trirutile zinc antimonate | Boltzmann equation in r2SCAN | r2SCAN BTE coherent share of κ_lat at 300 K: 1.89 % | κ_L,max/κ_L,min at 300 K (r2SCAN, BTE): 1.06 | lattice thermal conductivity along the least conductive direction at 300 K (r2SCAN): 18.9 W/(m·K) | mean relative spectral width of the phonon modes at 300 K from Boltzmann transport theory at the r²SCAN level: 1.05 % | BTE-calculated mean phonon thermal conductivity κ_ph at 300 K using the r²SCAN functional: 19.24 W/(m·K)
Sc6MoO12 (space group #148) | Boltzmann equation in r2SCAN | r2SCAN BTE coherent share of κ_lat at 300 K: 19.16 % | κ_L,max/κ_L,min at 300 K (r2SCAN, BTE): 1.34 | 300 K lattice thermal conductivity (LTC) in the lowest-κ direction from r2SCAN Boltzmann transport calculations: 4.32 W/(m·K) | mean relative spectral width of the phonon modes at 300 K from Boltzmann transport theory at the r²SCAN level: 3.35 % | r2SCAN direction-averaged lattice thermal conductivity κ_L at 300 K: 4.8 W/(m·K)
AgZn2InTe4 (space group #121) | Boltzmann equation in r2SCAN+rVV10 | r2SCAN BTE coherent share of κ_lat at 300 K: 2.38 % | κ_L,max/κ_L,min at 300 K (r2SCAN, BTE): 1.12 | 300 K lattice thermal conductivity (LTC) in the lowest-κ direction from r2SCAN Boltzmann transport calculations: 3.37 W/(m·K) | mean relative spectral width of the phonon modes at 300 K from Boltzmann transport theory at the r²SCAN level: 1.80 % | average lattice thermal conductivity at 300 K (r2SCAN+rVV10): 3.65 W/(m·K)
ThTi2O6 (space group C2/m) | Boltzmann equation in r2SCAN | r2SCAN BTE coherent share of κ_lat at 300 K: 15.20 % | κ_L,max/κ_L,min at 300 K (r2SCAN, BTE): 1.96 | 300 K lattice thermal conductivity (LTC) in the lowest-κ direction from r2SCAN Boltzmann transport calculations: 2.44 W/(m·K) | mean relative spectral width of the phonon modes at 300 K from Boltzmann transport theory at the r²SCAN level: 6.50 % | BTE-calculated mean phonon thermal conductivity κ_ph at 300 K using the r²SCAN functional: 3.64 W/(m·K) | isotropically averaged lattice contribution to the thermal conductivity for a crystallite size of 20 nm at 300 K (DFT, r2SCAN): 2.13 W/(m·K)